r²SCAN run on CuAlSeS [I212121], Al and Cu on each other's sites, charge: 0 finished: formation energy of a close antisite pair = 1.33 eV
r2SCAN+rVV10 with HSE06 band edges run on InS (indium(II) sulfide) [R3m], O(S), site 3a at 0 0 0.5, in the growth that favours it most finished: midgap formation energy = 0.75 eV
r2SCAN+rVV10 run on β-PtI2 [P21/c], (100) surface, ending in I over Pt, I and I finished: outward displacement of the outermost I atoms relative to the slab centre = 0.64 Å
r2SCAN with HSE06 band edges run on alpha-bismuth sesquioxide, Sn(Bi), site 4e at 0.02 0.18 0.36 finished: (+1/-1) transition level above the valence band = 1.99 eV, (+1/-1) transition level below the conduction band = 1.38 eV